First-principles data

Task: estimate the r2SCAN+rVV10 result for (3-aminopropyl)triethoxysilane adsorbed on amorphous HfO2 with 6.7×10¹⁴ OH/cm² (slab cell with a surface area of 1.19 nm²) (remark: one patch of a glass that a learned potential made).
Answer: closest approach of the molecule's N to any surface Hf atom 2.43 Å, closest approach of the molecule's O to any surface H atom 1.85 Å and total Bader charge of the adsorbed molecule 0.07 e

Q: What does r2SCAN+rVV10//rev-vdW-DF2 give for HCOOH* → HCO* + OH* on CO-precovered Rh(111) (6.0 CO/nm²) (lateral cell area: 1.01 nm²) (remark: the same calculation in rev-vdW-DF2 missed its lab check on clean surfaces' barriers; the barrier may be too high, as the path starts above the reactants' lowest state; the slab's lower magnetic state isn't used)?
A: The Ea from the adsorbed reactant is 0.71 eV and the reverse Ea relative to isolated adsorbed products is 0.71 eV.

Q: What does PBE0-D3(BJ)//ωB97X-D3(BJ) give for the gas-phase electron–GaCl2Br collision process yielding the GaClBr⁺ fragment ion, a neutral Cl atom and 2 free electrons (remark: not checked against measurements)?
A: The Eth (thermochemical, 0 K) is 12.02 eV.

Q: What does rev-vdW-DF2 give for PH3* on Co/Si-terminated CoSi2(110) (remark: this method missed its lab check on binding energies)?
A: The harmonic Gibbs free energy of adsorption at 10 Pa and 200 °C is -0.19 eV, the harmonic Gibbs free energy of adsorption at 10 Pa and 300 °C is 0.04 eV and the harmonic Gibbs free energy of adsorption at 10 Pa and 400 °C is 0.27 eV.

Q: What does CCSD(T)//ωB97X-D3(BJ) give for gaseous ZnF(OH) (name: fluoro(hydroxo)zinc) (remark: not checked against measurements)?
A: The ionisation energy (vertical) is 11.73 eV, the ionization energy (adiabatic) is 11.44 eV, the EA (vertical) is 0.15 eV, the adiabatic electron affinity is 0.46 eV and the vertical detachment energy (VDE) of the anion is 1.89 eV.

Q: What does HSE06 on r2SCAN geometries give for an O atom (neighbours In at 2.18 Å (which has 5 O), In at 2.21 Å (6 O), In at 2.23 Å (6 O), Zn at 2.30 Å (5 O); 4.8 Å from the defect) at an O vacancy holding one H (charge 0; as H on metal; the missing O was bonded to 3 In and 1 Zn; nearest metals Zn at 1.6 Å, In at 2.1 Å, In at 2.2 Å, In at 3.6 Å and In at 3.6 Å) in amorphous In-Ga-Zn-O (In:Ga:Zn = 4:1:1) (remark: a learned potential made the glass; this form is never the stable one in HSE06)?
A: The s-orbital spin population in the atom's PAW sphere is 0.007 electrons and the p spin population ρp inside the atom's PAW sphere is 0.071 electrons.

Q: What does ωB97X-D3(BJ) give for gaseous Si(O)Me (name: methyloxosilicon)?
A: The E_ZPE is 1.063 eV, the ω_min (harmonic) is 79 1/cm and the highest vibrational frequency in the harmonic approximation is 3182 1/cm.

Q: What does r2SCAN+rVV10 give for a C atom (in C7H20NSi, which has no bond to the surface; bonded to 3 H and Si; C-Si 1.85 Å; one of 2 alike) of reacted SiMe3(NEt2) (turned into C7H20NSi (with H from the slab, with no bond to the surface)) on Ru(0001) with 1 ML of H in fcc sites (surface concentration Γ = 0.99 nm⁻²) (remark: other products may be lower)?
A: The bond length d(C-H) is 1.09 Å and the height above the topmost non-hydrogen atom of the adsorbate-free surface is 3.9 Å.

Task: estimate the DFT (r2SCAN) result for an O vacancy with added H near the interface of SiO2 on the polar faces of 4H-SiC (in a-SiO2 0.9 Å from interface 1, the Si-face 4H-SiC(0001)/a-SiO2 interface) (remark: one site in one model; a metastable level in HSE06; the passivant doesn't stay bonded at the defect; the same calculation in HSE06 missed its lab check).
Answer: position of the +3/+2 charge transition level relative to the valence-band maximum of 4H-SiC 0.36 eV

Task: estimate the hybrid DFT (HSE06) result for N-doped amorphous In-Zn-O (one N_O, In:Zn = 1:2) (site: O, original bond lengths: O–Zn 2.02 and 2.04 Å, O–In 2.09 and 2.16 Å) (remark: a learned potential made the glass; not checked against measurements, and a related check on crystals missed; a single hole may be bound too weakly; one site in one model).
Answer: charge-state transition level (+1/0) under the CBM 0.34 eV, charge-state transition level (0/−1) under the CBM 0.51 eV, charge-state transition level (+1/0) referenced to the VBM 1.71 eV and charge-state transition level (0/−1) referenced to the VBM 1.54 eV

Q: What does DFT (r2SCAN) give for a Zn atom (neighbours O at 1.98, 1.98 and 2.02 Å; H at 1.61 Å; nearest metal Zn at 2.94 Å; 1.61 Å from the defect) at an O vacancy holding one H (charge -1; as H on metal; the missing O was bonded to 1 In, 1 Ga and 2 Zn; nearest metals Zn at 2.1 Å, In at 2.3 Å, Zn at 2.3 Å, Ga at 2.5 Å and Ga at 3.4 Å) in amorphous In-Ga-Zn-O (In:Ga:Zn = 1:1:2) (remark: not checked against measurements; a learned potential made the glass; metals trap two of the electrons, and in HSE06 such forms are almost never as stable as charge +1; includes a lasting rearrangement of the glass; without the cell's charged background, about 0.2 eV higher per unit of positive charge; with the core hole its sign may differ)?
A: The initial-state ΔBE(Zn 1s) vs. the Zn mean in the defect-free film is 0.92 eV and the change in the atom's initial-state Zn 1s binding energy on introducing the defect is 0.71 eV.

Q: What does r2SCAN + SOC give for RhTi2 (I4/mmm, #139) (remark: not checked against measurements)?
A: The electron-phonon interaction constant lambda is 0.161, the transport electron-phonon coupling constant λtr along a is 0.143, the transport EPC constant λtr (c axis) is 0.158 and the logarithmic average phonon frequency ω_log is 24.7 meV.

Task: estimate the RPBE + dilute-defect thermodynamics with r2SCAN vibrations result for a missing gold atom in Al2Au (Fm-3m, #225) (remark: the same calculation in r2SCAN missed its lab check on diffusion in compounds).
Answer: log10 of the equilibrium defect concentration per lattice site at 400 °C in the stoichiometric crystal -11.5, log10 ceq (per lattice site) at 400 °C, Al-rich by 0.2 at.% -7.8 and log10 ceq (per lattice site) at 400 °C, Au-rich by 0.2 at.% -15.2

Q: What does r2SCAN+rVV10 give for one Xe atom in organosilicate glass (SiCOH) with 25% of the bridging O atoms replaced by CH2 (Si32C16O48H32 supercell) (at the bottleneck of one simulation cell, in a ring of 8 Si, 1 C and 7 O atoms, centered 1.81 Å from the nearest atom of the unperturbed glass, shortest contact Xe–H 2.71 Å) (remark: the glass is a bond-switching model)?
A: The diffusion jump length λ is 4.6 Å, the maximum net host-atom displacement Δr_max for the jump is 2.4 Å, the diffusion barrier of that individual hop from its less stable site, with coarser settings is 0.16 eV and the migration energy Em for that individual jump from its deeper side, computed with coarser settings is 1.27 eV.

Task: estimate the ωB97X-D3(BJ) result for gaseous SnHCl2⁺ (singlet, cation of: dichlorohydridotin).
Answer: vibrational wavenumber in the harmonic approximation (mode 1 out of 6, lowest first) 118 1/cm, vibrational wavenumber in the harmonic approximation (mode 2 out of 6, lowest first) 406 1/cm, vibrational wavenumber in the harmonic approximation (mode 3 out of 6, lowest first) 446 1/cm, vibrational wavenumber in the harmonic approximation (mode 4 out of 6, lowest first) 468 1/cm, vibrational wavenumber in the harmonic approximation (mode 5 out of 6, lowest first) 534 1/cm and vibrational wavenumber in the harmonic approximation (mode 6 out of 6, lowest first) 2075 1/cm

Task: estimate the ωB97M-V//ωB97X-D3(BJ) result for the gas-phase electron–HfCl2Br collision process yielding the HfCl2⁺ fragment ion, a neutral Br atom and 2 free electrons (remark: not checked against measurements).
Answer: Eth (thermochemical, 0 K) 11.94 eV

Task: estimate the detailed balance with unit sticking on RPBE//rev-vdW-DF2 result for AlI3* on Al/Sc-terminated Al3Sc(111) (remark: the same calculation in rev-vdW-DF2 missed its lab check on binding energies).
Answer: base-10 logarithm of the desorption rate constant in s⁻¹ at 200 °C 4.0, base-10 logarithm of the desorption rate constant in s⁻¹ at 300 °C 6.1 and base-10 logarithm of the desorption rate constant in s⁻¹ at 400 °C 7.6

Q: What does RPBE give for the FeB-type TiSi(010)/3.1 O atoms per nm²/FeB-type TiSi(010) junction (bottom-to-top order, close-packed directions parallel) (remark: the same calculation in r2SCAN missed its lab check; an idealized interface; the parted faces rebuild; a lower structure may exist)?
A: The work of separation along the weakest cleavage plane is 2.16 J m⁻².

Q: What does RPBE + transition-state theory with r2SCAN vibrations give for silicon-on-zirconium-site plus zirconium monovacancy pair in Zr2Si (I4/mcm, #140) (remark: the same calculation in r2SCAN missed its lab check on diffusion in compounds; its lowest form is Si vacancy plus 2 × Si on Zr's site; a lower path may exist)?
A: The base-10 logarithm of the point-defect diffusivity (cm²/s) at 300 °C for migration within the basal plane is -19.3.

Task: estimate the rev-vdW-DF2 result for CH3NCH2 adsorbed on Si-terminated tetragonal MoSi2(112).
Answer: d_min(C–Si), adsorbate C to surface Si 1.93 Å, d_min(N–Si), adsorbate N to surface Si 1.76 Å, max. C-H bond length (adsorbate) 1.11 Å and max. C-N bond length (adsorbate) 1.47 Å

Task: estimate the r2SCAN+rVV10 result for Ta(NMe2)5 adsorbed on bare RuAl(110) (molecular adsorption, coverage 1.00 nm⁻²) (remark: at best metastable, as a reacted form is lower in r2SCAN+rVV10).
Answer: total Bader charge summed over the adsorbate atoms, net of nuclear charge -0.32 e and ΔΦ_ads -1.67 eV

Q: What does RPBE give for a 4-atom Cu cluster on Mo(110) (unreacted with the surface) (remark: the same calculation in r2SCAN+rVV10 missed its lab check)?
A: The energy of the heaped or upright form less the flat-lying form is 1.03 eV.

Q: What does LAK on r2SCAN geometries give for an H atom (neighbours Ga at 1.60 Å (which has 3 O), Ga at 2.05 Å (4 O); nearest O at 2.52 and 2.69 Å) at an O vacancy holding one H (charge 0; as H on metal; the missing O was bonded to 2 In and 2 Ga; nearest metals Ga at 1.9 Å, Ga at 2.1 Å, In at 2.2 Å, In at 2.6 Å and Ga at 3.4 Å) in amorphous In-Ga-O with In:Ga = 2:1 (remark: not checked against measurements; a learned potential made the glass; it may ionize in a larger cell; this form is never the stable one in HSE06)?
A: The Fermi contact term of the ¹H hyperfine interaction is 26.8 MHz, the ¹H A-tensor principal value (smallest by absolute value) is 19.0 MHz, the intermediate-magnitude principal value of the ¹H hyperfine tensor is 20.0 MHz and the largest-magnitude principal value of the ¹H hyperfine tensor is 41.5 MHz.

Q: What does hybrid DFT (HSE06) give for a vacancy of N next to interstitial H in Si2N2O (Cmc21) (charge +1, spin 1/2, about C1 symmetry, nucleus: Si with 1 O at 1.66 Å and 3 N at 1.71 to 1.72 Å, 3.1 Å from the atom with the most spin) (remark: this charge is never the stable one)?
A: The spin density integrated over the atom's Voronoi cell is 0.005 electrons, the s-orbital spin population in the atom's PAW sphere is 0.002 electrons, the p contribution to the site's PAW-sphere spin magnetisation is 0.003 electrons and the d-orbital spin population in the atom's PAW sphere is 0.001 electrons.